PBEsol on rescaled r2SCAN geometries (VASP) run on cubic indium phosphide (F-43m), In-site Ge at the (111) ISF, charge +1 (remark: not checked against measurements; uncertain by about 0.005 eV from the potential step across the fault) finished: dopant segregation energy at the site closest to the fault plane, taken from the side of the polar fault with the lower dopant energy, negative values meaning segregation is favored = 0.029 eV, dopant segregation energy at the most favorable site near the fault, taken from the side of the polar fault with the lower dopant energy, negative values meaning segregation is favored = -0.001 eV
PBEsol on r2SCAN geometries run on cubic gallium nitride (F-43m), Li interstitial at the (111) intrinsic stacking fault, charge +1 (remark: not checked against measurements) finished: minimum segregation energy over sites in the planar fault, for the side of the polar fault on which the defect has the lower energy, negative if bound to the fault = 0.315 eV, dopant segregation energy at the most favorable site near the fault, taken from the side of the polar fault with the lower dopant energy, negative values meaning segregation is favored = -0.001 eV